Computed values

PET-OMat-S (machine-learned potential) predicts that Al2As5In6P3 (R3m) has a polycrystalline shear modulus in the Voigt-Reuss-Hill approximation of 29.74 GPa, a Hill Young's modulus EH of 75.76 GPa, an elastic stiffness c11 of 99.62 GPa, an elastic stiffness c12 of 36.17 GPa, an elastic stiffness c13 of 29.76 GPa and an elastic stiffness c33 of 111.9 GPa.

PET-MAD-S 1.6 (machine-learned potential) predicts that F4HTl5 (C2/m) has a polycrystalline shear modulus in the Voigt-Reuss-Hill approximation of 8.11 GPa, a Hill Young's modulus EH of 22.46 GPa, a polycrystalline Poisson's ratio ν (Hill average) of 0.385, an isotropic aggregate VP of 2.236 km s⁻¹, a speed of sound (shear waves, polycrystal) of 0.968 km s⁻¹ and a Debye temperature (elastic) of 117.8 K.

MACE-MPA-0 (machine-learned potential) predicts that AsBiLu4Sb2 (P2/m) has a polycrystalline shear modulus in the Voigt-Reuss-Hill approximation of 38.89 GPa, a Hill Young's modulus EH of 97.21 GPa, a polycrystalline Poisson's ratio ν (Hill average) of 0.250, an isotropic aggregate VP of 3.532 km s⁻¹, a speed of sound (shear waves, polycrystal) of 2.040 km s⁻¹ and a Debye temperature (elastic) of 224.0 K.

PET-OMAD-S (machine-learned potential) predicts that GaAl5SbAs5 (Pmm2) has a polycrystalline shear modulus in the Voigt-Reuss-Hill approximation of 34.69 GPa, a Hill Young's modulus EH of 87.85 GPa, a polycrystalline Poisson's ratio ν (Hill average) of 0.266, an empirically estimated Vickers hardness of 5.238 GPa, an isotropic aggregate VP of 5.168 km s⁻¹ and a speed of sound (shear waves, polycrystal) of 2.917 km s⁻¹.